C6H6Li2O6 [#12]; r2SCAN+rVV10; phonon free energy F_ph(50 K) 176 meV per atom; phonon free energy F_ph(100 K) 175 meV per atom; phonon free energy F_ph(200 K) 169 meV per atom; phonon free energy F_ph(298 K) 160 meV per atom; phonon free energy F_ph(600 K) 107 meV per atom; phonon free energy F_ph(1000 K) -5 meV per atom
Y3InS6 [#58]; r2SCAN meta-GGA; phonon free energy F_ph(50 K) 36 meV per atom; phonon free energy F_ph(100 K) 33 meV per atom; phonon free energy F_ph(200 K) 17 meV per atom; phonon free energy F_ph(298 K) -9 meV per atom; phonon free energy F_ph(600 K) -132 meV per atom; phonon free energy F_ph(1000 K) -353 meV per atom
Mn3OF5 [#12]; r2SCAN+U; phonon free energy F_ph(50 K) 50 meV per atom; phonon free energy F_ph(100 K) 48 meV per atom; phonon free energy F_ph(200 K) 36 meV per atom; phonon free energy F_ph(298 K) 16 meV per atom; phonon free energy F_ph(600 K) -87 meV per atom; phonon free energy F_ph(1000 K) -281 meV per atom
Bi2CuF12 [P-1]; r2SCAN+rVV10; phonon free energy F_ph(50 K) 49 meV per atom; phonon free energy F_ph(100 K) 46 meV per atom; phonon free energy F_ph(200 K) 31 meV per atom; phonon free energy F_ph(298 K) 8 meV per atom; phonon free energy F_ph(600 K) -104 meV per atom; phonon free energy F_ph(1000 K) -309 meV per atom
Sr4SnS5 [#79]; r2SCAN+rVV10; phonon free energy F_ph(50 K) 28 meV per atom; phonon free energy F_ph(100 K) 24 meV per atom; phonon free energy F_ph(200 K) 3 meV per atom; phonon free energy F_ph(298 K) -29 meV per atom; phonon free energy F_ph(600 K) -169 meV per atom; phonon free energy F_ph(1000 K) -415 meV per atom
Cs2AsOF5 [#107]; r2SCAN meta-GGA; phonon free energy F_ph(50 K) 49 meV per atom; phonon free energy F_ph(100 K) 44 meV per atom; phonon free energy F_ph(200 K) 25 meV per atom; phonon free energy F_ph(298 K) -3 meV per atom; phonon free energy F_ph(600 K) -127 meV per atom; phonon free energy F_ph(1000 K) -349 meV per atom
Ti3Sn7O20 [#65]; r2SCAN meta-GGA; phonon free energy F_ph(50 K) 71 meV per atom; phonon free energy F_ph(100 K) 70 meV per atom; phonon free energy F_ph(200 K) 63 meV per atom; phonon free energy F_ph(298 K) 49 meV per atom; phonon free energy F_ph(600 K) -30 meV per atom; phonon free energy F_ph(1000 K) -189 meV per atom
Cs2B6H6 [#225]; r2SCAN meta-GGA; phonon free energy F_ph(50 K) 157 meV per atom; phonon free energy F_ph(100 K) 154 meV per atom; phonon free energy F_ph(200 K) 144 meV per atom; phonon free energy F_ph(298 K) 130 meV per atom; phonon free energy F_ph(600 K) 62 meV per atom; phonon free energy F_ph(1000 K) -70 meV per atom
Ba2ZnS3 [#62]; r2SCAN+rVV10; phonon free energy F_ph(50 K) 29 meV per atom; phonon free energy F_ph(100 K) 25 meV per atom; phonon free energy F_ph(200 K) 4 meV per atom; phonon free energy F_ph(298 K) -28 meV per atom; phonon free energy F_ph(600 K) -168 meV per atom; phonon free energy F_ph(1000 K) -413 meV per atom
YPSe2S2 [#2]; r2SCAN+rVV10; phonon free energy F_ph(50 K) 40 meV per atom; phonon free energy F_ph(100 K) 36 meV per atom; phonon free energy F_ph(200 K) 17 meV per atom; phonon free energy F_ph(298 K) -11 meV per atom; phonon free energy F_ph(600 K) -137 meV per atom; phonon free energy F_ph(1000 K) -364 meV per atom
LaNiSb [#216]; r2SCAN meta-GGA; phonon free energy F_ph(50 K) 20 meV per atom; phonon free energy F_ph(100 K) 14 meV per atom; phonon free energy F_ph(200 K) -12 meV per atom; phonon free energy F_ph(298 K) -50 meV per atom; phonon free energy F_ph(600 K) -210 meV per atom; phonon free energy F_ph(1000 K) -483 meV per atom
Ag2HgSnTeS3 [#8]; r2SCAN+rVV10; phonon free energy F_ph(50 K) 24 meV per atom; phonon free energy F_ph(100 K) 16 meV per atom; phonon free energy F_ph(200 K) -13 meV per atom; phonon free energy F_ph(298 K) -53 meV per atom; phonon free energy F_ph(600 K) -218 meV per atom; phonon free energy F_ph(1000 K) -496 meV per atom